1. HfAs in Cmcm, #63: r2SCAN+SOC (remark: doubtful: it includes the strain energy of another functional's geometry) formation energy per atom -1.07 eV/atom
2. ordered Ga₀.₇₅Al₀.₂₅P in P3m1, #156, neutral Ga monovacancy (site 6 of 6), cell size N_atoms = 48: N12-SX (remark: doubtful: the moment doesn't fit the electron count, so bands are partly filled on this k-mesh) calculated max. energy gap near EF 1.229 eV, calculated HOMO-LUMO energy gap ΔEHL 0.000 eV, net spin magnetisation per cell 2 Bohr magnetons, largest atomic spin magnetic moment 0.333 Bohr magnetons
3. NbNiAs, (100) film, about 9 Å thick, with Ge for the outermost As: DFT (PBEsol) density of states within about 0.2 eV of the Fermi energy 0.583 states/eV per atom
4. Pd₂Co₃Fe(112̄0) in P3m1, #156, t_film = 6.5 Å: DFT (PBEsol) mean nearest-neighbour distance 2.412 angstrom, film thickness (nucleus to nucleus) 5.484 angstrom, minimum interatomic distance 2.293 angstrom
5. Pd₉Ca₂Sb₄ in P3̄m1, #164, Y incorporated on the Ca sublattice, doped with 25% yttrium: OFR2 density of states within about 0.4 eV of the Fermi energy 0.500 states/eV per atom
6. AlWO₄ in Cmmm, #65, Si incorporated on the O sublattice (next to 1 Al and 2 W), doped with 25% silicon: HISS+SOC density of states within about 0.4 eV of the Fermi energy 0.139 states/eV per atom
7. SnSi7C2 in Cm: r2SCAN+SOC density of states within about 0.4 eV of the Fermi energy 0.043 states/eV per atom
8. TiPtCu4 in F-43m, Pd substituting for Pt, 12.5% Pd: DFT (PBEsol) density of states within about 0.4 eV of the Fermi energy 0.510 states/eV per atom